Within PET-OMat-S (machine-learned potential), Sn14SiC (I-42m) is found to have an average volume per atom of 32.4 Å^3/atom.
The (110) surface of NiPS (Pca21) (thickness t = 7.7 Å) was studied in optB86b-vdW, where its work function φ equals 5.30 eV.
The (110) surface of Rb2LaOsO6 (Fm-3m) (thickness t = 6.0 Å) was studied in hybrid DFT (HSE06) (remark: doubtful: it includes the strain energy of another functional's geometry), where its surface energy per unit area equals 0.66 J m-2.
Within hybrid DFT (HSE06), the neutral point defect V_Sc in Y2Sc2In3N7 (C2/m) (42-atom cell, μi = μi(pure element)) (remark: doubtful: it includes the strain energy of another functional's geometry) is found to have a defect formation energy of 11.07 eV.
The point defect As_S (site 2 of 2) in MgCu2SiS3Se (Cm) (sublattice concentration 1/12) was studied in PET-OMat-S (machine-learned potential), where its energy of substitution equals 1.72 eV.
Within hybrid DFT (HSE06), Rh3NiGa2 (P4/mmm) is found to have a theoretical E_gap of 0.00 eV.
Within HSE03, the (100) surface of Mn2CrCGe (I4/mcm) (thickness t = 5.2 Å) (remark: doubtful: it includes the strain energy of another functional's geometry) is found to have a surface energy per unit area of 1.34 J m-2.
Within DFT (LDA), the (10-10) surface of CoCuSn2 (P-3m1) (thickness t = 6.9 Å) is found to have a work function φ of 4.34 eV.